Calculated properties

Calculations on a complex of a tin substitutional and a single vacancy in silicon (Si) (charge -1, spin 1/2, about C2h symmetry, nucleus: Si with 3 Si at 2.34 to 2.40 Å and 1 Sn at 2.81 Å, 3.8 Å from the atom with the most spin, mean of 2 alike) with PBEsol on HSE06 geometries (remark: sensitive to the k-mesh; rough, as it's sensitive to the k-mesh; the isotropic part lacks core polarization) yield a Fermi-contact hyperfine coupling a for silicon-29 of 24.5 MHz and a ²⁹Si anisotropic hyperfine parameter b (with A∥ = a + 2b) of 1.75 MHz.